MnIr2Al3 (P4/mmm, tetragonal)
functional: SOGGA
remark: without LO-TO splitting
maximum zone-center phonon frequency (no LO-TO splitting): 433 1/cm

Ca2MgCo2 (Immm, orthorhombic), on the lattice of Ca2MgRh2
functional: DFT-PBEsol
density of states within about 0.2 eV of the Fermi energy: 1.002 states/eV per atom
spin polarization P close to the Fermi level: -59.11 %
highest spin moment of any atom: 0.915 Bohr magnetons

CsKPdI3Cl (Pm, monoclinic)
functional: DFT-HSE06
calculated density: 3.740 g cm⁻³
mean nearest-neighbor separation: 2.786 Å
cell parameter a: 7.811 Å
cell parameter along the b axis: 4.750 Å
lattice parameter c: 8.359 Å
lattice parameter β (conventional cell): 96.15 degrees

Ti2RhN (R-3m, rhombohedral)
functional: DFT-HSE06
atomic volume: 12.1 Å³ per atom